Calculated properties

When a neutral Ga vacancy (V_{Ga}) (site 2 of 3) in Ga5AlP2Sb4 in P1, triclinic (24-site supercell, all Δμ = 0 relative to the elemental phases) is calculated with PET-OMat-S (machine-learned potential), the formation energy is 2.46 eV. When a two-dimensional crystal of Zr3NbS8 in R-3m, rhombohedral (2-layer-thick film) is calculated with HSE12s, the near-Fermi-level density of states (DOS, window half-width ≈ 0.2 eV) is 0.379 states/eV per atom. When a Zr2Pd3NiAl2(11-20) slab in P3m1, trigonal (6.3-Å-thick slab) is calculated with SOGGA, the workfunction is 4.33 eV. When the (111) surface of Pd6Zn2B in Fm-3m (18.3 Å film) is calculated with DFT-r2SCAN, the surface energy per unit area is 1.37 J m-2. When As substituting for Se (next to 1 Mn and 3 Sb) in MnSb4Se7 in C2/m (1 in 21) is calculated with PBEsol+DMFT (remark: not the ground state), the maximum long-time d-shell magnetic moment in the paramagnetic phase is 4.744 μ_B and the max. instantaneous d moment is 4.772 μ_B. We ran DFT-PBEsol on a neutral Si vacancy (site 7 of 11) in Sn2GeSi11 in Cm (42-atom cell) and found that its mean radial shift ⟨Δr⟩ of the defect's first neighbours (negative if inward) is -0.458 Å and its largest host-atom relaxation distance is 1.147 Å. When a neutral Si-on-Sn antisite defect (Si_{Sn}) (site 4 of 5) in Sn5Ge4Si in Cm, monoclinic (30-site supercell, all Δμ = 0 relative to the elemental phases) is calculated with DFT-HSE06 (remark: doubtful: it includes the strain energy of another functional's geometry), the formation energy is 0.32 eV. When LaLuO3 in P63/mmc is calculated with DFT-PBEsol, the lowest zone-center optical phonon frequency (negative if imaginary) is 57.82 cm⁻¹, the direction-averaged optical dielectric constant is 4.284, the static refractive index n(0) averaged over directions is 2.070 and the optical anisotropy Δn (ne − no) is -0.036. We ran DFT-r2SCAN on Ni2V2O7 in C2/c, monoclinic (remark: not the ground state) and found that its formation energy from the elements is -2.05 eV atom⁻¹. We ran DFT-HSE06 on a neutral O vacancy (next to 1 Co and 1 Ge) in Ba2CoGe2O7 in P-421m (24-atom cell, from the pure elements) (remark: doubtful: it includes the strain energy of another functional's geometry) and found that its formation energy is 3.91 eV. When LaRu2Ge2 in I4/mmm, tetragonal is calculated with DFT (LDA) (remark: doubtful: it includes the strain energy of another functional's geometry), the formation energy from the elements is -0.66 eV atom⁻¹. When a L21 NbCo2Ga(110) slab (4.2-Å-thick slab) is calculated with DFT-r2SCAN, the net magnetization is 0.48 μB per atom. We ran DFT-PBEsol on Nb4InB2P in P-6m2 and found that its compression modulus is 179 GPa. We ran DFT-r2SCAN on the (10-11) surface of BaCaBiBr in R-3m (9.0 Å film) and found that its valence band maximum below the vacuum level is 3.78 eV. When a neutral Se vacancy (V_{Se}) (site 2 of 4) in HfZr2TaSe8 in P2/m, monoclinic (24-atom host supercell) is calculated with optB88-vdW, the near-Fermi-level density of states (DOS, window half-width ≈ 0.4 eV) is 0.381 states/eV per atom. When Cl on the Se site (Cl_{Se}) (site 3 of 4) in SiSe2 in P21/c, monoclinic (on 1 of 32 sublattice sites) is calculated with HSE06+D3 (remark: doubtful: the cell isn't fully relaxed), the computed maximum bandgap in the neighbourhood of the Fermi energy is 1.703 eV, the computed HOMO-LUMO gap is 1.703 eV, the total spin magnetic moment of the cell is 1 μ_B and the max. atomic spin moment ms is 0.246 μ_B. When undoped SiSe2 (phase not stated) is measured, the band gap is 2.4 eV.